Relaxed structures from a DFT study of interstitial O near the interface of Al2O3 on GaN(0001)

They can include metastable forms and reference structures, such as a clean host or a free molecule. Learned potentials proposed many of the starting structures, and made any amorphous part.

A periodic cell (Al52Ga75H4N75O80, charge -1, net moment 1 μB), relaxed in r2SCAN:
286
Lattice="11.4785 0 0 -0.4415 11.47 0 -0.3313 -0.3754 23.6772" pbc="T T T"
N 7.846 5.493 0.047
N 0.772 10.091 0.046
N 8.728 2.459 0.127
N 10.946 4.781 0.095
N 6.52 0.177 0.239
N 0.317 1.678 0.201
N 2.502 3.971 0.155
N 4.758 6.272 0.202
N 6.948 8.553 0.16
N 3.89 9.367 0.186
N 1.676 7.059 0.264
N 10.026 7.828 0.312
N 9.12 10.885 0.299
Ga 5.135 1.488 0.67
Ga 2.137 2.174 0.728
Ga 7.336 3.738 0.67
Ga 2.528 10.622 0.735
Ga 10.467 3.016 0.758
Ga 4.29 4.482 0.759
Ga 1.205 5.239 0.8
Ga 9.57 5.991 0.787
Ga 6.546 6.75 0.777
Ga 3.477 7.572 0.814
Ga 0.332 8.354 0.824
Ga 5.652 9.828 0.818
Ga 10.938 11.331 0.793
Ga 8.28 0.738 0.855
Ga 8.665 9.079 0.891
N 5.173 1.447 2.672
N 2.099 2.196 2.7
N 10.496 2.977 2.721
N 7.385 3.733 2.681
N 4.298 4.496 2.732
N 6.527 6.793 2.746
N 2.531 10.625 2.712
N 10.941 11.378 2.744
N 8.276 0.698 2.787
N 1.216 5.269 2.752
N 9.607 6.013 2.75
N 3.43 7.568 2.762
N 0.347 8.334 2.769
N 8.714 9.094 2.818
N 5.639 9.86 2.764
Ga 5.631 3.221 3.336
Ga 6.496 0.191 3.367
Ga 3.424 0.936 3.35
Ga 0.341 1.699 3.364
Ga 8.721 2.492 3.366
Ga 2.538 3.979 3.36
Ga 10.935 4.752 3.389
Ga 7.837 5.502 3.358
Ga 4.757 6.279 3.36
Ga 1.667 7.048 3.393
Ga 10.053 7.802 3.382
Ga 6.948 8.573 3.407
Ga 3.86 9.361 3.369
Ga 0.786 10.116 3.399
Ga 9.17 10.888 3.397
N 6.513 0.19 5.32
N 3.419 0.945 5.312
N 0.343 1.702 5.324
N 8.739 2.479 5.325
N 5.639 3.233 5.302
N 2.535 3.993 5.324
N 10.94 4.756 5.345
N 7.847 5.524 5.313
N 4.756 6.299 5.319
N 1.662 7.051 5.345
N 10.061 7.813 5.337
N 3.862 9.366 5.325
N 0.781 10.115 5.348
N 9.183 10.889 5.348
N 6.963 8.595 5.351
Ga 4.308 4.509 5.933
Ga 11.389 -0.073 5.997
Ga 8.286 0.692 5.958
Ga 5.181 1.456 5.954
Ga 2.1 2.215 5.982
Ga 10.505 2.972 5.984
Ga 7.405 3.747 5.952
Ga 1.222 5.27 5.993
Ga 9.608 6.032 5.967
Ga 6.529 6.802 5.952
Ga 3.429 7.577 5.956
Ga 0.341 8.33 5.988
Ga 8.744 9.099 5.971
Ga 5.63 9.877 5.959
Ga 2.541 10.639 5.979
N 8.298 0.682 7.907
N 5.176 1.461 7.899
N 2.099 2.224 7.943
N 10.522 2.964 7.941
N 7.421 3.751 7.899
N 4.31 4.525 7.878
N 9.611 6.032 7.912
N 6.548 6.821 7.895
N 3.432 7.589 7.904
N 0.35 8.328 7.94
N 8.77 9.101 7.918
N 5.634 9.888 7.902
N 2.538 10.647 7.927
N -0.068 -0.075 7.952
N 1.22 5.277 7.961
Ga 6.519 0.208 8.545
Ga 8.742 2.463 8.547
Ga 5.641 3.248 8.501
Ga 4.776 6.314 8.496
Ga 6.984 8.624 8.516
Ga 3.867 9.379 8.55
Ga 3.42 0.953 8.596
Ga 0.357 1.692 8.643
Ga 2.568 4.002 8.571
Ga 10.91 4.762 8.586
Ga 7.852 5.537 8.568
Ga 1.682 7.072 8.584
Ga 10.069 7.796 8.589
Ga 0.796 10.099 8.615
Ga 9.199 10.891 8.572
N 5.646 3.271 10.416
N 4.8 6.34 10.414
N 7.001 8.679 10.441
N 6.506 0.249 10.48
N 3.395 0.966 10.549
N 8.748 2.464 10.48
N 2.598 4.02 10.538
N 10.882 4.76 10.539
N 7.831 5.543 10.524
N 10.075 7.762 10.533
N 3.861 9.404 10.488
N 9.228 10.902 10.511
N 0.363 1.677 10.637
N 1.71 7.066 10.554
N 0.812 10.052 10.569
Ga 5.176 1.525 11.139
Ga 7.401 3.733 11.064
Ga 4.396 4.573 11.072
Ga 1.215 5.27 11.056
Ga 6.535 6.882 11.087
Ga 3.502 7.609 11.097
Ga 8.785 9.123 11.093
Ga 5.648 9.932 11.065
Ga 8.29 0.68 11.174
Ga 10.478 2.959 11.16
Ga 0.343 8.271 11.249
Ga 2.543 10.649 11.219
Ga -0.061 -0.154 11.273
Ga 2.131 2.264 11.261
Ga 9.556 6.026 11.302
H 8.321 0.599 12.704
O 6.667 7.408 12.836
O 4.919 1.862 12.908
O 7.334 3.381 12.882
O 4.829 4.756 12.9
O 0.925 5.198 12.851
O 3.961 7.517 12.872
O 9.111 9 12.913
O 5.385 9.998 12.883
O 1.829 2.598 13.103
O 10.376 3.045 13.082
O 9.074 6.112 13.148
O 0.224 7.992 13.125
O -0.23 10.829 13.063
O 2.585 10.898 13.099
Al 5.615 3.264 13.738
Al 8.221 7.69 13.694
Al 0.447 3.74 13.829
Al 5.359 8.378 13.826
Al 8.725 2.914 13.901
Al 4.102 6.06 13.893
Al 4.207 10.879 13.921
Al 10.63 9.322 14.012
Al 0.802 6.56 14.088
Al 1.591 -0.18 14.298
O 2.508 6.053 14.627
O 8.62 1.33 14.74
Al 2.732 2.507 14.654
O -0.289 5.189 14.884
O 6.986 8.632 14.874
O 5.482 0.473 15.039
O 4.149 3.537 14.964
Al 9.361 5.715 14.969
O 5.167 6.862 15.019
O 4.251 9.407 14.971
O 0.34 0.891 15.115
O 9.533 7.588 15.103
O 8.979 3.995 15.224
O 0.702 9.831 15.221
O 9.449 10.241 15.193
O 2.95 0.838 15.258
O 6.646 2.978 15.25
Al 10.094 0.499 15.364
O 1.256 3.223 15.461
Al 6.993 1.165 15.607
O 0.721 7.373 15.721
O 7.565 5.917 15.789
Al 7.981 9.637 15.962
Al 6.522 7.319 16.159
Al 2.312 6.491 16.329
Al 7.484 4.191 16.362
Al 4.453 0.848 16.521
O 7.26 11.099 16.559
Al 0.543 1.907 16.669
Al 4.458 3.945 16.671
Al -0.089 4.87 16.651
Al 0.95 8.933 16.73
Al 4.065 9.137 16.673
O 10.266 1.284 16.909
O 2.643 8.142 16.946
O 9.89 5.812 16.993
Al 9.608 7.574 17.01
O 3.496 5.337 17.145
O 7.98 8.289 17.123
O 6.126 1.421 17.221
O 3.812 2.403 17.293
O 5.981 4.449 17.434
O 5.345 8.061 17.366
O 10.76 8.845 17.435
O 1.205 5.644 17.45
O 3.952 10.747 17.456
O -0.214 3.386 17.579
O 8.546 3.814 17.815
Al 7.145 0.366 18.094
O 1.472 1.365 18.097
Al 9.604 2.438 18.064
O 1.513 9.824 18.439
Al 9.08 5.338 18.742
O 8.467 1.195 18.807
Al 2.644 5.415 18.792
Al 3.349 2.368 19.01
O 9.687 7.16 19.037
Al 4.994 7.631 19.064
Al 10.273 9.318 19.087
Al 1.513 -0.049 19.164
O 2.133 3.726 19.25
Al 5.821 4.657 19.247
O 5.899 10.77 19.243
O -0.656 11.018 19.308
Al 0.311 3.41 19.435
O 4.488 5.972 19.389
O 8.664 10.09 19.37
Al 4.08 10.658 19.357
O 3.732 8.833 19.47
O 3.381 0.615 19.588
O 10.551 2.147 19.593
O 10.695 4.903 19.59
O 1.637 6.72 19.569
Al 9.832 0.477 19.71
O 4.848 3.208 19.71
O 7.507 5.203 19.722
Al 1.908 8.494 19.653
Al 7.086 9.626 19.839
Al -0.203 6.671 19.873
O 6.441 8.042 19.939
O 0.056 8.536 20.121
O 1.549 -0.266 21.13
O 0.549 3.55 21.337
O 3.966 10.646 21.339
O 9.278 0.604 21.442
O 6.699 2.068 21.414
O 5.771 4.788 21.523
O 2.948 5.144 21.544
O 2.005 8.701 21.485
O 3.369 2.284 21.558
Al 5.209 2.943 21.56
O 8.933 3.845 21.595
Al 7.576 5.126 21.635
O 10.778 6.332 21.607
O 7.198 9.728 21.621
Al 3.133 0.462 21.661
O 8 6.914 21.744
Al 10.604 4.507 21.844
O 4.797 7.636 21.767
O 9.985 9.265 21.796
Al 0.434 9.606 21.757
Al 8.329 2.124 21.907
Al 2.222 3.648 21.941
Al 6.592 8.044 21.884
Al 4.408 5.889 21.984
Al 3.642 9.012 21.99
Al 9.604 7.527 22.158
Al 8.707 10.456 22.153
H 6.22 -0.219 22.893
H -0.016 1.29 22.856
H 1.362 6.683 22.92
N 3.071 0.508 23.66
N 5.235 2.872 23.669

A periodic cell (Al52Ga75H4N75O80), relaxed in r2SCAN:
286
Lattice="11.4785 0 0 -0.4415 11.47 0 -0.3313 -0.3754 23.6772" pbc="T T T"
N 3.41 0.895 0.004
N 7.857 5.498 0.041
N 0.792 10.081 0.021
N 8.733 2.455 0.107
N 2.517 4 0.098
N 10.943 4.786 0.14
N 3.902 9.363 0.139
N 6.536 0.174 0.23
N 0.33 1.688 0.194
N 4.748 6.259 0.192
N 1.68 7.058 0.246
N 6.963 8.552 0.15
N 10.038 7.835 0.294
N 9.158 10.882 0.273
Ga 5.157 1.485 0.678
Ga 2.147 2.194 0.723
Ga 7.351 3.739 0.676
Ga 2.548 10.615 0.727
Ga 8.299 0.726 0.842
Ga 10.465 3.006 0.772
Ga 4.305 4.465 0.763
Ga 1.218 5.244 0.807
Ga 9.568 6.007 0.81
Ga 6.555 6.752 0.779
Ga 3.479 7.585 0.801
Ga 0.34 8.357 0.825
Ga 5.655 9.825 0.804
Ga 10.969 11.332 0.787
Ga 8.677 9.085 0.885
N 5.183 1.446 2.667
N 2.106 2.205 2.687
N 10.498 2.974 2.723
N 7.393 3.732 2.676
N 4.303 4.49 2.723
N 1.224 5.266 2.748
N 6.529 6.788 2.737
N 3.433 7.567 2.745
N 5.643 9.855 2.749
N 2.539 10.62 2.699
N 10.953 11.376 2.732
N 8.287 0.692 2.771
N 9.608 6.018 2.758
N 0.351 8.332 2.763
N 8.721 9.093 2.807
Ga 3.429 0.934 3.337
Ga 5.638 3.218 3.336
Ga 6.506 0.184 3.357
Ga 0.347 1.698 3.36
Ga 8.722 2.486 3.367
Ga 2.544 3.98 3.366
Ga 10.938 4.751 3.388
Ga 7.837 5.5 3.365
Ga 4.758 6.277 3.353
Ga 1.672 7.048 3.389
Ga 10.057 7.806 3.388
Ga 6.952 8.572 3.399
Ga 3.867 9.358 3.364
Ga 0.795 10.113 3.394
Ga 9.179 10.886 3.391
N 6.517 0.184 5.309
N 3.421 0.938 5.299
N 0.344 1.695 5.318
N 8.738 2.474 5.325
N 5.642 3.228 5.296
N 2.537 3.987 5.325
N 10.94 4.751 5.343
N 7.846 5.517 5.317
N 4.756 6.292 5.31
N 1.663 7.044 5.339
N 10.062 7.808 5.338
N 6.965 8.588 5.343
N 3.864 9.357 5.317
N 0.782 10.107 5.34
N 9.185 10.883 5.34
Ga 5.184 1.45 5.941
Ga 4.313 4.503 5.928
Ga 6.527 6.797 5.948
Ga 3.43 7.568 5.948
Ga 5.632 9.871 5.948
Ga 11.39 -0.082 5.987
Ga 8.289 0.684 5.951
Ga 2.102 2.203 5.97
Ga 10.506 2.965 5.979
Ga 7.404 3.739 5.955
Ga 1.222 5.263 5.989
Ga 9.609 6.025 5.967
Ga 0.344 8.322 5.981
Ga 8.745 9.093 5.966
Ga 2.543 10.63 5.967
N -0.073 -0.09 7.944
N 8.297 0.676 7.902
N 5.174 1.456 7.889
N 2.095 2.206 7.932
N 10.518 2.958 7.943
N 7.411 3.742 7.907
N 4.311 4.515 7.875
N 9.606 6.024 7.919
N 6.537 6.815 7.894
N 3.425 7.575 7.899
N 0.347 8.315 7.935
N 8.766 9.093 7.917
N 5.632 9.883 7.894
N 2.532 10.633 7.916
N 1.216 5.264 7.962
Ga 6.517 0.206 8.53
Ga 8.736 2.455 8.539
Ga 5.631 3.238 8.508
Ga 2.569 3.982 8.546
Ga 4.766 6.303 8.492
Ga 6.978 8.62 8.504
Ga 3.864 9.367 8.528
Ga 3.421 0.938 8.572
Ga 0.35 1.675 8.625
Ga 10.905 4.754 8.583
Ga 7.84 5.532 8.557
Ga 1.676 7.06 8.573
Ga 10.066 7.792 8.581
Ga 0.789 10.086 8.602
Ga 9.193 10.884 8.565
N 5.624 3.259 10.442
N 4.778 6.325 10.421
N 6.991 8.673 10.436
N 6.502 0.254 10.468
N 3.402 0.939 10.527
N 8.74 2.461 10.479
N 2.597 3.983 10.512
N 7.809 5.541 10.522
N 10.072 7.761 10.538
N 3.855 9.382 10.467
N 9.217 10.895 10.511
N 0.349 1.646 10.626
N 10.877 4.755 10.563
N 1.697 7.038 10.558
N 0.8 10.024 10.566
Ga 1.226 5.229 11.014
Ga 5.637 9.937 11.036
Ga 5.164 1.506 11.136
Ga 10.475 2.937 11.14
Ga 7.39 3.725 11.051
Ga 4.371 4.566 11.082
Ga 6.51 6.883 11.068
Ga 3.486 7.599 11.082
Ga 8.774 9.12 11.077
Ga 8.282 0.674 11.169
Ga 2.125 2.22 11.21
Ga 2.537 10.622 11.183
Ga 9.531 6.032 11.272
Ga 0.342 8.245 11.253
Ga -0.513 11.28 11.276
H 8.31 0.613 12.702
O 6.559 7.428 12.829
O 5.333 10.071 12.844
O 7.309 3.368 12.874
O 4.745 4.748 12.947
O 1.13 5.06 12.852
O 3.864 7.53 12.891
O 9.071 8.979 12.909
O 4.889 1.782 12.956
O 1.847 2.475 13.061
O 10.396 3.024 13.079
O 9.01 6.158 13.126
O -0.263 10.732 13.072
O 2.543 10.884 13.052
O 0.238 7.87 13.174
Al 5.6 3.25 13.749
Al 8.121 7.703 13.654
Al 0.502 3.625 13.792
Al 5.273 8.463 13.782
Al 8.725 2.922 13.884
Al 4.043 6.099 13.927
Al 4.178 11.077 13.87
Al 0.863 6.402 13.971
Al 10.559 9.222 14.048
Al 1.132 11.173 14.255
Al 2.791 2.406 14.583
O 8.666 1.351 14.749
O -0.297 5.245 14.814
O 2.454 6.187 14.816
O 6.964 8.671 14.846
Al 9.33 5.764 14.897
O 4.24 9.534 14.904
O 4.136 3.512 15.008
O 5.576 0.486 15.067
O 5.074 6.929 15.068
O 9.646 7.643 15.099
O 3.072 0.737 15.19
O 0.428 0.813 15.157
O 6.667 2.99 15.231
O 8.978 4.043 15.177
O 0.686 9.683 15.201
O 9.444 10.268 15.201
Al 10.154 0.522 15.352
O 1.33 3.173 15.383
Al 7.059 1.202 15.627
O 7.514 5.966 15.64
Al 7.972 9.667 15.949
Al 6.507 7.361 16.115
Al 7.468 4.243 16.29
Al 4.536 0.852 16.522
Al -0.195 5.05 16.624
Al 2.41 6.356 16.592
O 2.549 8.435 16.582
Al 4.18 9.296 16.588
O 7.274 11.115 16.589
Al 0.609 1.976 16.653
Al 4.377 3.894 16.737
O 10.323 1.431 16.845
O 0.724 6.474 16.883
Al 0.874 9.294 16.882
O 9.708 5.835 16.958
Al 9.614 7.618 17.023
O 7.965 8.283 17.072
O 6.182 1.481 17.239
O 3.816 2.32 17.299
O 5.337 8.159 17.333
O 5.927 4.529 17.367
O 3.197 5.039 17.436
O 10.721 8.949 17.429
O -0.043 3.55 17.529
O 4.018 10.788 17.503
O 8.509 3.82 17.768
O 2.749 7.647 17.843
Al 9.586 2.472 18.04
Al 7.168 0.397 18.112
O 1.504 1.354 18.09
O 1.57 9.875 18.445
Al 9.042 5.364 18.698
O 8.516 1.212 18.783
Al 3.289 2.308 18.98
O 9.694 7.233 19
Al 5.019 7.721 19.042
Al 10.25 9.278 19.149
Al 1.538 -0.024 19.226
Al 5.873 4.669 19.199
O 8.672 10.126 19.348
O 5.931 10.838 19.293
O -0.624 10.997 19.337
Al 0.29 3.483 19.428
O 2.107 3.616 19.402
Al 2.933 5.247 19.429
O 4.619 6.037 19.387
Al 4.128 10.709 19.444
O 10.59 2.18 19.519
O 10.663 4.949 19.468
O 3.385 0.611 19.615
O 1.633 6.501 19.615
Al 1.974 8.37 19.574
O 3.812 8.909 19.639
Al 9.873 0.495 19.689
O 4.772 3.305 19.666
O 7.523 5.212 19.701
Al -0.2 6.64 19.844
O 6.477 8.088 19.912
Al 7.109 9.675 19.861
O 0.14 8.473 20.026
O 1.585 -0.277 21.152
O 6.715 2.092 21.335
O 0.52 3.637 21.343
O 3.088 5.082 21.334
O 9.315 0.622 21.416
O 2.033 8.636 21.439
O 4.002 10.7 21.398
O 5.807 4.774 21.526
O 3.405 2.282 21.576
Al 5.225 2.948 21.564
O 8.95 3.85 21.585
Al 7.598 5.127 21.648
O 10.759 6.312 21.575
O 7.248 9.736 21.631
Al 3.153 0.471 21.727
O 8.014 6.914 21.719
O 10.033 9.248 21.699
Al 0.497 9.574 21.741
O 4.844 7.617 21.765
Al 8.331 2.125 21.895
Al 2.225 3.626 21.89
Al 10.587 4.52 21.942
Al 6.625 8.055 21.883
Al 3.674 9.009 21.922
Al 4.487 5.887 22.017
Al 9.615 7.524 22.148
Al 8.768 10.465 22.133
H -0.016 1.297 22.85
H 6.223 -0.224 22.885
H 1.344 6.71 22.902
N 5.256 2.868 23.655

A periodic cell (Al52Ga75H4N75O80), relaxed in r2SCAN:
286
Lattice="11.4785 0 0 -0.4415 11.47 0 -0.3313 -0.3754 23.6772" pbc="T T T"
N 7.853 5.496 0.041
N 0.787 10.082 0.03
N 8.731 2.456 0.111
N 2.518 4.005 0.093
N 10.944 4.785 0.129
N 6.534 0.172 0.23
N 0.33 1.687 0.19
N 4.741 6.262 0.179
N 1.677 7.059 0.249
N 6.956 8.55 0.151
N 3.896 9.361 0.174
N 10.036 7.831 0.288
N 9.15 10.883 0.281
Ga 5.155 1.484 0.674
Ga 2.152 2.193 0.708
Ga 7.348 3.737 0.676
Ga 2.54 10.623 0.736
Ga 8.296 0.729 0.846
Ga 10.467 3.007 0.767
Ga 4.306 4.466 0.758
Ga 1.215 5.243 0.804
Ga 9.567 6.003 0.804
Ga 6.549 6.749 0.774
Ga 3.474 7.575 0.814
Ga 0.335 8.355 0.827
Ga 5.659 9.825 0.816
Ga 10.962 11.335 0.789
Ga 8.677 9.08 0.883
N 5.184 1.445 2.665
N 2.109 2.205 2.677
N 10.501 2.974 2.72
N 7.395 3.731 2.676
N 4.305 4.492 2.719
N 1.224 5.266 2.746
N 6.529 6.788 2.734
N 2.538 10.624 2.704
N 10.954 11.377 2.733
N 8.288 0.694 2.774
N 9.61 6.017 2.754
N 3.434 7.565 2.753
N 0.352 8.332 2.764
N 8.723 9.092 2.805
N 5.646 9.857 2.756
Ga 3.431 0.938 3.338
Ga 5.64 3.219 3.332
Ga 6.508 0.187 3.36
Ga 0.351 1.699 3.356
Ga 8.726 2.487 3.367
Ga 2.546 3.98 3.361
Ga 10.94 4.751 3.387
Ga 7.839 5.5 3.361
Ga 4.76 6.276 3.356
Ga 1.671 7.047 3.391
Ga 10.058 7.804 3.387
Ga 6.955 8.57 3.399
Ga 3.867 9.36 3.364
Ga 0.794 10.114 3.395
Ga 9.181 10.886 3.39
N 6.524 0.187 5.311
N 3.426 0.941 5.299
N 0.348 1.696 5.315
N 8.745 2.476 5.325
N 5.646 3.23 5.294
N 2.542 3.988 5.321
N 10.945 4.751 5.342
N 7.852 5.518 5.315
N 4.761 6.293 5.311
N 1.666 7.045 5.34
N 10.066 7.809 5.338
N 6.972 8.589 5.342
N 3.868 9.359 5.316
N 0.786 10.109 5.34
N 9.192 10.884 5.338
Ga 5.19 1.453 5.938
Ga 4.317 4.503 5.926
Ga 6.534 6.797 5.946
Ga 3.435 7.57 5.946
Ga 5.639 9.871 5.941
Ga -0.083 -0.08 5.99
Ga 8.299 0.685 5.95
Ga 2.104 2.206 5.969
Ga 10.513 2.966 5.982
Ga 7.41 3.74 5.952
Ga 1.227 5.264 5.987
Ga 9.615 6.026 5.965
Ga 0.348 8.325 5.983
Ga 8.752 9.096 5.968
Ga 2.546 10.633 5.965
N -0.062 -0.087 7.947
N 8.315 0.676 7.902
N 5.185 1.46 7.887
N 2.098 2.211 7.93
N 10.528 2.957 7.947
N 7.42 3.742 7.905
N 4.318 4.517 7.873
N 9.614 6.025 7.918
N 6.548 6.816 7.893
N 3.433 7.578 7.897
N 0.354 8.32 7.936
N 8.778 9.1 7.918
N 5.642 9.883 7.885
N 2.539 10.637 7.914
N 1.222 5.267 7.96
Ga 6.533 0.205 8.512
Ga 8.746 2.457 8.542
Ga 5.64 3.244 8.502
Ga 2.574 3.985 8.545
Ga 4.774 6.306 8.486
Ga 6.991 8.623 8.496
Ga 3.873 9.373 8.518
Ga 3.426 0.945 8.562
Ga 0.359 1.673 8.638
Ga 10.912 4.755 8.583
Ga 7.851 5.532 8.555
Ga 1.681 7.064 8.57
Ga 10.075 7.794 8.582
Ga 0.797 10.09 8.61
Ga 9.21 10.887 8.58
N 6.526 0.254 10.446
N 5.634 3.268 10.443
N 4.79 6.33 10.416
N 7.007 8.677 10.426
N 3.413 0.956 10.514
N 8.749 2.463 10.482
N 2.604 3.988 10.509
N 7.821 5.539 10.519
N 10.081 7.762 10.536
N 3.871 9.393 10.456
N 9.244 10.899 10.532
N 0.361 1.642 10.646
N 10.885 4.755 10.562
N 1.705 7.044 10.553
N 0.817 10.028 10.574
Ga 1.232 5.235 11.009
Ga 6.527 6.886 11.049
Ga 5.655 9.941 11.018
Ga 5.186 1.505 11.076
Ga 10.485 2.936 11.144
Ga 7.402 3.728 11.059
Ga 4.375 4.574 11.077
Ga 3.493 7.611 11.062
Ga 8.789 9.122 11.085
Ga 8.299 0.675 11.172
Ga 2.132 2.228 11.224
Ga 2.554 10.634 11.179
Ga 9.541 6.034 11.275
Ga 0.348 8.249 11.258
Ga -0.482 11.27 11.335
H 8.297 0.623 12.707
O 1.122 5.072 12.845
O 6.592 7.436 12.807
O 5.36 10.101 12.832
O 4.979 1.677 12.942
O 7.305 3.359 12.88
O 4.729 4.73 12.947
O 3.886 7.554 12.867
O 9.085 8.985 12.915
O 2.615 10.964 13.021
O 1.866 2.523 13.071
O 10.395 3.023 13.082
O 9.011 6.155 13.123
O -0.187 10.689 13.125
O 0.222 7.86 13.16
Al 4.719 -0.134 13.718
Al 8.142 7.712 13.665
Al 5.321 8.451 13.724
Al 5.602 3.229 13.761
Al 0.491 3.644 13.788
Al 8.726 2.913 13.897
Al 4.019 6.114 13.906
Al 0.845 6.41 13.96
Al 10.568 9.208 14.088
Al 1.268 11.019 14.369
Al 2.737 2.414 14.628
O 8.699 1.348 14.768
O -0.311 5.25 14.805
O 2.433 6.22 14.801
O 6.946 8.686 14.834
Al 9.31 5.766 14.9
O 4.398 9.617 14.939
O 4.124 3.499 15.002
O 5.061 6.96 15.013
O 5.619 0.508 15.079
O 9.604 7.633 15.104
O 2.906 9.408 15.114
O 0.502 0.717 15.239
O 3.113 0.769 15.192
O 6.675 2.988 15.24
O 8.972 4.047 15.182
O 9.421 10.251 15.209
O 0.591 9.545 15.287
Al 10.197 0.486 15.365
O 1.274 3.165 15.4
O 7.479 5.97 15.638
Al 7.089 1.209 15.664
Al 7.941 9.677 15.955
Al 6.459 7.373 16.107
Al 7.458 4.252 16.298
Al 4.535 0.828 16.52
Al -0.234 5.008 16.613
Al 2.371 6.424 16.576
O 7.286 11.134 16.613
Al 0.601 1.938 16.679
Al 4.355 3.917 16.734
Al 3.889 9.158 16.662
O 10.324 1.396 16.861
O 0.697 6.399 16.93
Al 0.932 9.07 16.949
O 9.679 5.825 16.955
Al 9.566 7.607 17.044
O 7.92 8.289 17.078
O 2.513 8.085 17.163
O 6.16 1.475 17.262
O 3.799 2.337 17.292
O 5.247 8.091 17.313
O 5.914 4.522 17.368
O 3.223 5.144 17.42
O -0.093 3.516 17.532
O 10.722 8.882 17.474
O 3.963 10.754 17.486
O 8.497 3.81 17.773
Al 9.587 2.468 18.037
Al 7.149 0.394 18.132
O 1.5 1.402 18.156
O 1.53 9.888 18.487
Al 9.037 5.352 18.711
O 8.497 1.219 18.794
Al 3.266 2.311 18.974
O 9.655 7.196 19.018
Al 5.043 7.693 19.032
Al 1.514 -0.016 19.243
Al 5.867 4.646 19.197
Al 10.245 9.305 19.152
O 5.897 10.813 19.283
O -0.647 11.016 19.345
Al 0.292 3.469 19.418
O 2.107 3.668 19.362
Al 2.921 5.298 19.395
O 4.628 6.023 19.407
O 8.657 10.127 19.36
Al 4.084 10.664 19.378
O 10.569 2.184 19.536
O 10.678 4.944 19.468
O 1.655 6.602 19.493
O 3.746 8.832 19.481
O 3.381 0.608 19.628
Al 1.943 8.42 19.609
Al 9.85 0.506 19.702
O 4.773 3.287 19.67
O 7.511 5.194 19.71
Al -0.21 6.65 19.816
O 6.474 8.088 19.918
Al 7.091 9.68 19.867
O 0.105 8.482 20.061
O 1.568 -0.276 21.16
O 6.712 2.089 21.344
O 0.525 3.626 21.334
O 3.044 5.123 21.316
O 3.974 10.635 21.35
O 9.301 0.623 21.428
O 5.789 4.772 21.537
O 2.025 8.643 21.453
O 3.394 2.289 21.569
Al 5.22 2.944 21.556
O 8.947 3.853 21.587
O 10.771 6.314 21.564
O 7.229 9.741 21.637
Al 3.158 0.46 21.689
Al 7.586 5.124 21.65
O 8.006 6.913 21.722
O 10.015 9.254 21.721
O 4.823 7.633 21.754
Al 0.475 9.58 21.757
Al 8.328 2.13 21.899
Al 2.224 3.641 21.885
Al 10.591 4.519 21.924
Al 6.616 8.057 21.885
Al 4.468 5.894 21.997
Al 3.652 8.999 21.986
Al 9.614 7.519 22.138
Al 8.75 10.466 22.141
H -0.018 1.293 22.846
H 6.231 -0.231 22.885
H 1.342 6.71 22.906
N 3.085 0.513 23.662
N 5.253 2.866 23.656
